1. amorphous InGaZnO4, O atom (bonded to 2 In and 1 Zn at 1.91 to 2.10 Å), defect-free, quenched sample 6: r2SCAN (remark: such values missed their lab check; a learned potential made the glass) NQCC C_Q for ¹⁷O 5.43 MHz, EFG tensor asymmetry 0.45